According to r2SCAN+rVV10, P21/c HfO2 with 6.25% of the cations replaced by Y and 3.12% by W (fully relaxed, single Hf29Y2WO64 SQS) (remark: not checked against measurements) has a calculated band gap (counting any defect levels) of 2.80 eV.
At the DD-r2SCAN level, the point defect Mn_Zr in m-zirconia (total magnetic moment 3 μB for q = 0 and 4 μB for q = -1) shows a ΔQ (0/-1) of 2.34 amu^½ Å and a ΔR_max between charge states 0 and -1 of 0.25 Å.